First-principles data

rearranged form of fluorinated β-Ga2O3(010), with terminal F and bridging F, after replacing 2.2 O per nm² by 2 F each, 1.37 nm² cell
functional: r2SCAN+rVV10
remark: a rebuilt layer, which a real surface needn't reach
E_vac(modified) − E_vac(unmodified), each relative to the potential deep in the slab: 0.23 eV